Simulation summary

amorphous Fe60B32Y8 by r2SCAN (remark: a learned potential made the glass) => volumetric mass density 6.579 g/cc, mean coordination 11.5, average bond length 2.476 Å, energy of formation from the elements -0.0535 eV per atom
amorphous (TiO2)0.472(HfO2)0.256(ZrO2)0.246(Al2O3)0.026 by r2SCAN+rVV10 (remark: a learned potential made the glass) => volumetric mass density 5.785 g/cc, Young's modulus (Y) 121 GPa, average number of nearest neighbors per cation 6.00, average bond length 2.034 Å, energy of formation from the elements -3.49 eV per atom
amorphous C (mass density 3.289 g cm⁻³) by r2SCAN+rVV10 (remark: a learned potential made the glass) => Young's modulus (Y) 885 GPa, mean coordination 3.92, average bond length 1.539 Å, energy of formation from the elements 0.585 eV per atom, p 3.8 GPa
amorphous B42C34N24 (at.%, mass density 2.970 g cm⁻³) by r2SCAN with HSE06's shift (remark: a learned potential made the glass; this method failed a lab check: refractive index) => refractive index n at λ = 633 nm 2.830
amorphous Ge8Sb30Se62 (at.%) by r2SCAN+rVV10 (remark: a learned potential made the glass) => volumetric mass density 4.933 g/cc, Young's modulus (Y) 17.6 GPa, mean coordination 2.53, average bond length 2.568 Å, energy of formation from the elements -0.199 eV per atom
amorphous Si0.65La0.3B0.05O1.443N0.255 by r2SCAN+rVV10 (remark: a learned potential made the glass) => volumetric mass density 3.907 g/cc, Young's modulus (Y) 87.9 GPa, average number of nearest neighbors per cation 4.86, average bond length 2.028 Å, energy of formation from the elements -2.90 eV per atom
amorphous Ge8S50Te42 by r2SCAN+rVV10 (remark: a learned potential made the glass) => volumetric mass density 4.102 g/cc, Young's modulus (Y) 16.1 GPa, mean coordination 2.26, average bond length 2.446 Å, energy of formation from the elements 0.0341 eV per atom
amorphous Ge15Si20Te65 (at.%) by a learned potential => volumetric mass density 4.643 g/cc, number density (ρN) 28.11 atoms/nm³, mean coordination number ⟨r⟩ 2.726
amorphous (Ta2O5)0.476(Bi2O3)0.429(TiO2)0.095 by r2SCAN+rVV10 (remark: a learned potential made the glass) => volumetric mass density 8.072 g/cc, Young's modulus (Y) 69.3 GPa, average number of nearest neighbors per cation 5.72, average bond length 2.125 Å, energy of formation from the elements -2.44 eV per atom
amorphous Ge37S63 (at.%) by r2SCAN with HSE06's shift (remark: a learned potential made the glass) => refractive index n at λ = 1550 nm 2.244
amorphous Ni63W20B17 (at.%) by r2SCAN (remark: a learned potential made the glass) => volumetric mass density 11.62 g/cc, mean coordination 11.9, average bond length 2.472 Å, energy of formation from the elements 0.00317 eV per atom
amorphous Ga10Ge11.5As24Te34.9Se19.6 (at.%) by HSE06 (remark: a learned potential made the glass) => calculated bandgap without tail states 1.60 eV
amorphous Si54B46 oxynitride with 50% N by r2SCAN (remark: a learned potential made the glass) => DC dielectric constant 5.20
amorphous Ge24Sb8Te18S50 (at.%) by r2SCAN+rVV10 (remark: a learned potential made the glass) => volumetric mass density 3.755 g/cc, Young's modulus (Y) 19.2 GPa, mean coordination 2.59, average bond length 2.385 Å, energy of formation from the elements -0.201 eV per atom
amorphous Si0.65Mg0.35O1.004N0.43 by r2SCAN with HSE06's shift (remark: a learned potential made the glass) => calculated band gap energy by the Tauc method 5.44 eV, refractive index n at λ = 633 nm 1.720
amorphous Zr50Ti39Nb11 oxide by r2SCAN with HSE06's shift (remark: a learned potential made the glass) => calculated band gap energy by the Tauc method 4.30 eV, refractive index n at λ = 633 nm 2.274
amorphous As60Se40 (at.%) by HSE06 (remark: a learned potential made the glass) => calculated bandgap without tail states 1.91 eV
amorphous Ge20Te60Se20 (at.%) by r2SCAN with HSE06's shift (remark: a learned potential made the glass) => refractive index n at λ = 1550 nm 3.909
amorphous (ZnO)0.51(SiO2)0.3(WO3)0.19 by r2SCAN (remark: a learned potential made the glass) => DC dielectric constant 8.83
amorphous Si0.35Mg0.34Al0.25Ti0.06O0.767N0.512 by r2SCAN (remark: a learned potential made the glass) => form. energy -2.202 eV per atom
amorphous Zn80In11Si9 oxide by r2SCAN with HSE06's shift (remark: a learned potential made the glass) => refractive index n at λ = 633 nm 2.002
amorphous (SiO2)0.802(B2O3)0.114(Al2O3)0.084 by r2SCAN+rVV10 (remark: a learned potential made the glass) => volumetric mass density 2.163 g/cc, Young's modulus (Y) 58.2 GPa, average number of nearest neighbors per cation 3.80, average bond length 1.599 Å, energy of formation from the elements -2.90 eV per atom
amorphous (Nb2O5)0.333(ZrO2)0.667 by r2SCAN with HSE06's shift (remark: a learned potential made the glass) => calculated band gap energy by the Tauc method 4.34 eV, refractive index n at λ = 633 nm 2.200
amorphous (SiO2)0.571(Y2O3)0.2(Al2O3)0.157(B2O3)0.071 by r2SCAN+rVV10 (remark: a learned potential made the glass) => volumetric mass density 3.309 g/cc, Young's modulus (Y) 78.4 GPa, average number of nearest neighbors per cation 4.67, average bond length 1.911 Å, energy of formation from the elements -3.22 eV per atom